First-principles data

Li2TlCoO4 (I-42m) by r2SCAN+U => calculated band gap 1.0 eV
Ce4Si3S12 (R3c) by HSE06 hybrid DFT => calculated band gap 3.0 eV; vs experiment: band gap = 2.38 eV (trigonal)
Li4MnRhO6 (C2) by HSE06 hybrid DFT => calculated band gap 1.7 eV
NaNbSe2 (P63/mmc) by HSE06 hybrid DFT => calculated band gap 1.0 eV
Na3Ce2MgS6 (C2/m) by HSE06 hybrid DFT => calculated band gap 0.1 eV
CsLiTiF6 (Pbcn) by r2SCAN meta-GGA => calculated band gap 5.5 eV
Cs2CoSe2 (Ibam) by HSE06 hybrid DFT => calculated band gap 3.2 eV
Sr3YMn2O8 (Amm2) by HSE06 hybrid DFT => calculated band gap 0.0 eV
uranium nitride bromide (P4/nmm) by HSE06 hybrid DFT => calculated band gap 1.8 eV
ordered Mg0.5Hg0.5S (Cm) by r2SCAN meta-GGA => calculated band gap 2.0 eV
Na2ThBr6 (Pnnm) by HSE06 hybrid DFT => calculated band gap 5.4 eV
C10H10N5O6V (P-1) by HSE06 hybrid DFT => calculated band gap 4.0 eV
TmCo3P2 (Pmmn) by r2SCAN meta-GGA (remark: 4f levels left out) => calculated band gap 0.0 eV
Zr6RhZn (R-3) by r2SCAN meta-GGA => calculated band gap 0.0 eV
Ti2Ga3 (P4/m) by r2SCAN meta-GGA => calculated band gap 0.0 eV
Cu9ZnAl2 (P4/mmm) by r2SCAN meta-GGA => calculated band gap 0.0 eV